formula  symmetry  method  remark  lowest optical phonon frequency at Γ (imaginary shown as negative) [cm^-1]
Ca2Pt2Pd2P3  I-4m2, No. 119  PET-MAD-S 1.6 (machine-learned potential)  -  59.53
Sc3IrRh2Sn3  P-62m, No. 189  PET-OMAD-S (machine-learned potential)  -  98.30
PbMn2Br6  C2/m, No. 12  rVV10  -  24.66
MgNi4Ga3  R-3m, No. 166  SevenNet-l3i5 (machine-learned potential)  -  64.52
FrPbBi  Imm2, No. 44  PET-MAD-S 1.6 (machine-learned potential)  doubtful: it relaxed to a cell whose proportions differ from the given one's by over 8%  27.76
Au2GeSb  R-3m, No. 166  SevenNet-0 (machine-learned potential)  doubtful: it relaxed to a cell whose proportions differ from the given one's by over 8%  64.32
ScAuCuGa  F-43m, No. 216  PET-OMAD-S (machine-learned potential)  -  87.67
Sc8PdCu2  C2/m, No. 12  DFT-PBEsol  -  58.18
CrAg8  I4/mmm, No. 139  PET-OMat-S (machine-learned potential)  -  83.47
Mg4Sc3Ag  P4/mmm, No. 123  DFT-PBEsol  -  68.23
Sc5ZrRu6  Immm, No. 71  PET-OMAD-S (machine-learned potential)  -  119.5
Ag2HgGeSe2Te2  Fmm2, No. 42  PET-OMAD-S (machine-learned potential)  -  15.90
Co2AuCu3Sn6  P312, No. 149  DFT-PBEsol  -  56.11
LaZrPd2Sb2  P-3m1, No. 164  DFT-PBEsol  -  52.65
Zn3S2Te  Imm2  DFT-PBEsol  -  64.09
Sc3Pt4In  R-3m, No. 166  DFT-PBEsol  -  41.12
FeNi6  I4/mmm, No. 139  DFT-PBEsol  -  101.9
Sr2SiO4  Fddd, No. 70  MACE-MPA-0 (machine-learned potential)  -  71.47
Mg3HfNi4  P4/mmm, No. 123  MACE-MPA-0 (machine-learned potential)  -  65.51
Cr2SbTe6  P-31m  DFT (r2SCAN)  not the ground state  50.89
SrMg2Ag  Cmcm, No. 63  DFT-PBEsol  -  60.65
MnNiSn  P6_3/mmc, No. 194  DFT-PBEsol  -  79.47
V3SiC  Pnma  PET-OMAD-S (machine-learned potential)  -  115.7
Y2S2Se  Immm, No. 71  DFT (LDA)  -  50.48